Q: What does r²SCAN on r²SCAN+rVV10 geometries give for the (10-10)-plane 180° domain wall of wz-Al₀.₈₃₃Lu₀.₁₆₇N (zigzag-type IDB*, one random solid-solution snapshot, N = 216 sites) (remark: not checked against measurements)?
A: The domain wall energy is 196 mJ/m² and the average domain wall migration barrier per unit area for a one-step advance of a flat wall is 489 mJ/m².

Q: What does PBEsol give for an (010)-oriented 180° domain boundary in polar orthorhombic Hf₀.₅Zr₀.₅O₂, space group Pca2_1 (with the tetragonal pattern reversed and the polar layers in register, which is locally Pbca, cations ordered in planes that alternate along c, at -2% biaxial strain across the polar axis) (remark: not checked against measurements)?
A: The domain wall energy is -59.7 mJ/m², the Em of the whole wall for one step, with O retained in its cation tetrahedron is 414.9 mJ/m² and the ΔP across the wall (O staying in its cation tetrahedron) is 121.3 μC/cm2.

Task: estimate the r2SCAN result for the (10-10)-plane 180° domain wall of wz-SiC (m-plane IDB*, +2% basal-plane biaxial strain) (remark: not checked against measurements).
Answer: domain wall energy 420.6 mJ/m², barrier to domain-wall propagation by one step, whole wall moving together 919.2 mJ/m² and polarization jump across the domain wall 366.5 μC/cm2

Q: What does r²SCAN+rVV10 give for the 180° domain wall on (10-10) in wurtzite Al0.926Ca0.037Hf0.037N (the zigzag inversion boundary IDB*, one random arrangement of 216 sites) (remark: not checked against measurements)?
A: The domain wall energy is 215 mJ/m² and the average domain wall migration barrier per unit area for a one-step advance of a flat wall is 488 mJ/m².

Task: estimate the LDA on r²SCAN+rVV10 geometries result for the (10-10) 180° domain wall in R3c LiTaO₃ (X wall with the lattice strained +2% along both directions normal to the polar axis) (remark: not checked against measurements; the cell's two walls differ).
Answer: domain wall energy 61.8 mJ/m² and barrier to domain-wall propagation by one step, whole wall moving together 10.2 mJ/m²

Task: estimate the HSE06 on r²SCAN+rVV10 geometries result for the (11-20) 180° domain wall in R3c LiNb₀.₃₆₄Ta₀.₆₃₆O₃ (the Y wall, one random arrangement of 220 sites) (remark: not checked against measurements).
Answer: domain wall energy 107 mJ/m² and average domain wall migration barrier per unit area for a one-step advance of a flat wall 24 mJ/m²

Task: estimate the LDA on r²SCAN+rVV10 geometries result for the (21-30)-plane 180° domain wall of wz-ZnS (IDB* with kinks 2.5 u.c. apart, migration step = shift of the existing kinks, +4% biaxial strain ⊥ c) (remark: not checked against measurements).
Answer: domain wall energy 143.2 mJ/m² and barrier to domain-wall propagation by one step, whole wall moving together 75.7 mJ/m²

Task: estimate the PBEsol on r²SCAN+rVV10 geometries result for the 180° domain wall on (10-10) in wurtzite Al0.917B0.083N (the zigzag inversion boundary IDB*, one random arrangement of 216 sites) (remark: not checked against measurements).
Answer: domain wall energy 241 mJ/m² and average domain wall migration barrier per unit area for a one-step advance of a flat wall 471 mJ/m²

Q: What does r²SCAN+rVV10 give for the (10-10)-plane 180° domain wall of wz-AlP (m-plane IDB*, +3% basal-plane biaxial strain) (remark: not checked against measurements)?
A: The domain wall energy is 170.2 mJ/m², the barrier to domain-wall propagation by one step, whole wall moving together is 387.7 mJ/m², the threshold field for barrier-free displacement of the whole domain wall at 0 K is 29 MV/cm and the polarization jump across the domain wall is 173.4 μC/cm2.

Q: What does r2SCAN give for an (010)-oriented 180° domain boundary in polar orthorhombic HfO₂, space group Pca2_1 (+2% biaxial strain ⊥ polar axis, tetragonal motif kept, polar layers shifted half a cell) (remark: not checked against measurements)?
A: The domain wall energy is 233.7 mJ/m², the Em of the whole wall for one step, with O retained in its cation tetrahedron is 42.5 mJ/m² and the ΔP across the wall (O staying in its cation tetrahedron) is 87.5 μC/cm2.

Q: What does PBEsol on r²SCAN+rVV10 geometries give for the 180° domain wall on (21-30) in wurtzite Al0.583Sc0.417N (an IDB* with a kink every 2½ cells, whose step moves those kinks, one random arrangement of 216 sites) (remark: not checked against measurements)?
A: The domain wall energy is 179 mJ/m².

Q: What does LDA on r²SCAN+rVV10 geometries give for an (100)-oriented 180° domain boundary in polar orthorhombic ZrO₂, space group Pca2_1 (with the tetragonal pattern reversed and the polar layers in register, strained across the polar axis by +1.5% along a and 0% along b) (remark: not checked against measurements)?
A: The domain wall energy is 241.3 mJ/m² and the energy barrier for rigid translation of the entire wall by one step, O crossing the cation plane is 29.3 mJ/m².